First-principles data

Within mTASK, LiMgTeI (R3m) (remark: doubtful) is found to have a directionally averaged hole effective mass (harmonic mean) of 0.646 m0.
Within mBJ, rhombohedral InAlO3 (R32) (remark: doubtful) is found to have a directionally averaged hole effective mass (harmonic mean) of 1.477 m0.
Within DFT (LDA), SrSnSe2 (Cm) is found to have a directionally averaged hole effective mass (harmonic mean) of 0.184 m0.
monoclinic AuSbO4 (C2/c) was studied in r2SCAN+rVV10 (remark: doubtful), where its directionally averaged hole effective mass (harmonic mean) equals 4.038 m0.
monoclinic LiAl2S3I (Cm) was studied in DFT-PBEsol (remark: doubtful), where its directionally averaged hole effective mass (harmonic mean) equals 0.699 m0.
Within DFT-r2SCAN, Al5PAs4 (R3m) is found to have a directionally averaged hole effective mass (harmonic mean) of 0.293 m0.
Within AK13, orthorhombic ZnAlPO (Pca2_1) is found to have a directionally averaged hole effective mass (harmonic mean) of 1.015 m0.
monoclinic C2I4S2 (P2_1/c) was studied in rVV10, where its directionally averaged hole effective mass (harmonic mean) equals 0.668 m0.
Within DFT-PBEsol, rhombohedral InAl5P6 (R3) is found to have a directionally averaged hole effective mass (harmonic mean) of 0.400 m0, an isotropic shear modulus μ (Hill approximation) of 41.70 GPa, a modulus of elasticity (Hill average) of 107.2 GPa, a second-order elastic constant C11 of 144.2 GPa and a second-order elastic constant C12 of 58.72 GPa.
monoclinic Mg4TaPN6 (Cm) was studied in LAK, where its directionally averaged hole effective mass (harmonic mean) equals 1.690 m0.
NaBHfO4 (I-4) was studied in EV93, where its directionally averaged hole effective mass (harmonic mean) equals 3.243 m0.
Within rev-vdW-DF2, trigonal K3HF2 (P-3m1) (remark: doubtful) is found to have a directionally averaged hole effective mass (harmonic mean) of 4.348 m0.